Computed values

At the rVV10 level, a sheet of HfTiS2Se2 [Pm] (3 layers) shows a density of states within about 0.2 eV of the Fermi level of 0.115 states/eV per atom.